Computed values

* tetragonal (P42/nmc) HfO2 with Ca on 6.25% of the cation sites and compensating vacancies on 3.12% of the O sites, clamped to the polar phase's (001) plane at -2% biaxial strain, in its own lowest orientation, one quasi-random Hf30Ca2O62 cell: LDA (remark: the same calculation in r2SCAN+rVV10 missed its lab check; the tetragonal cell is distorted, and is tetragonal only on average) average low-frequency dielectric constant at constant strain 25.0, static ε^S33 in the film frame, with the fourfold axis in the film plane 27.1, smallest eigenvalue of the static εr tensor at zero strain change 23.3, middle eigenvalue of the static dielectric tensor at fixed strain 23.7, largest principal static dielectric constant at fixed strain 28.0
* surface reaction AlH(CH3)2Br* + ScBr2* ⟶ AlH(CH3)Br* + Sc(CH3)Br2* on the Al/Sc-terminated Al3Sc(111) slab: rev-vdW-DF2 (remark: this method missed its lab check; the saddle is only one stage's, and another may be higher; DFT didn't follow the whole path) ΔE‡ from the separately adsorbed reactants 0.70 eV
* amorphous SiO2 with 4.1 OH per nm², reaction Ru(chd)(CO)3 → Ru(chd)(CO)2* + CO (Ru(chd)(CO)3 = tricarbonyl(1,3-cyclohexadiene)ruthenium) at a full inhibitor layer of bis(dimethylamino)dimethylsilane (bound by SiMe2(NMe2)2 + H* → SiC4H12N* + C2H7N; 2.1 per nm²), 1.45 nm² cell: ωB97M-V//r²SCAN+rVV10 (remark: not checked against measurements; one patch of a glass that a learned potential made; the slab has a lower form) apparent barrier (transition state vs. separated reactants) 1.13 eV, barrier height measured from the adsorbed state 1.94 eV, transition-state energy difference between the inhibited and uninhibited surfaces (inhibited − uninhibited, each at its best site) 0.54 eV, reaction energy before product desorption, relative to the separated reactants 0.75 eV, reaction energy from the separated reactants to the separated products 0.82 eV
* TiAlN2 (I41/amd), Au on Al's site, an ordered alloy: r²SCAN Bader charge on Au 0.29 e, Au magnetic moment 0.0 μ_B, Ω_rel 10.7 Å3, closest Au-N contact 2.14 Å, closest Au-Ti contact 2.73 Å
* amorphous In-Zn-O with In:Zn = 2:1, O atom (bonded to 3 In; 3.55 Å from the defect) at an O vacancy holding one H (charge +1; as H on metal; the missing O was bonded to 3 In; nearest metals In at 1.8 Å, In at 2.1 Å, In at 3.5 Å, In at 3.6 Å and In at 3.6 Å): r²SCAN (remark: not checked against measurements; a learned potential made the glass; includes a lasting rearrangement of the glass; without the cell's charged background, about 0.2 eV higher per unit of positive charge; with the core hole its sign may differ) initial-state ΔBE(O 1s) vs. the O mean in the defect-free film -0.36 eV, O 1s binding energy shift in the initial-state approximation, relative to the same atom without the defect 0.04 eV
* sinoite (disilicon dinitride oxide), As(N) defect: DD-RSH-CAM (remark: this charge state isn't settled) nearest-neighbor As-Si distance (charge state -3) 2.18 Å, displacement of As from the lattice site in charge state -3 2.22 Å
* C54 titanium digermanide (#70), cell setting with a < b < c: r²SCAN + Boltzmann transport with electron-phonon scattering (remark: this method missed its lab check on Hall coefficients for a constant mean free path) normal Hall coefficient at 295 K (low field along a, negative for n-type conduction) -0.399 ×10⁻¹⁰ m³/C, ordinary RH at 295 K (H ∥ b, low-field limit, negative if electron-like) -1.13 ×10⁻¹⁰ m³/C, ordinary Hall coefficient R0 in the low-field limit (T = 295 K, H ∥ c, negative for electrons) -0.997 ×10⁻¹⁰ m³/C, directionally averaged low-field Hall coefficient R0 at T = 295 K -0.840 ×10⁻¹⁰ m³/C, phonon-limited Hall mobility at 295 K from direction-averaged transport coefficients 6.1 cm2/V·s
* neutral As atom interacting with a neutral Pd atom in vacuum, μ < 0 if Pd is δ−, lowest-energy electronic solution found: scalar-relativistic r²SCAN electric dipole moment μ(r = 1.3 Å) 0.01 D, electric dipole moment μ(r = 1.4 Å) 0.45 D, electric dipole moment μ(r = 1.5 Å) 0.81 D, electric dipole moment μ(r = 1.6 Å) 0.42 D, electric dipole moment μ(r = 1.8 Å) 0.83 D, electric dipole moment μ(r = 2 Å) 1.94 D
* electron-induced heterolytic cleavage TiCl3Br → TiCl2Br⁺ + Cl⁻ in the gas phase: B2GP-PLYP-D3(BJ)//ωB97X-D3(BJ) (remark: not checked against measurements) minimum energy thermochemically required for the reaction at 0 K 9.14 eV
* Cu monomer at a close-packed step on W(110): RPBE total-energy difference, adatom at the base of the step minus adatom on the terrace -0.355 eV
* reduced-density amorphous InGaZnO4 (ρ = 5.24 g cm⁻³), O atom (bonded to 2 In and 1 Zn; to 2 In and 2 Zn without the defect; 3.75 Å from the defect) at an O vacancy (charge +2; the missing O was bonded to 2 In and 2 Zn; nearest metals Zn at 2.3 Å, In at 2.5 Å, Zn at 3.1 Å, Ga at 3.3 Å and In at 3.3 Å): HSE06 on r²SCAN geometries (remark: such values missed their lab check; a learned potential made the glass) ¹⁷O quadrupolar coupling constant C_Q 6.00 MHz
* bare Mo(110) surface, ordered monolayer of the alcohol C18H38O (R-OH → RO* + ½ H2, R = octadecyl), 4.09 × 10¹⁴ molecules/cm², 2 per cell: rev-vdW-DF2 (remark: not checked against measurements) SAM formation energy per molecule vs the unfunctionalized surface and gas-phase precursor (negative if exothermic) -3.15 eV, monolayer formation energy per unit area from the uncoated surface and the gas (negative if favourable) -12.9 eV/nm², bare-substrate work function 4.85 eV